DFT results

monoclinic Ti3Co2Ni (#15) by PBEsol => average DOS within approximately ±0.4 eV of the Fermi level 0.741 states/eV per atom, ΔH_mix relative to TiCo (Immm) and TiNi (Immm) -1.309 meV per atom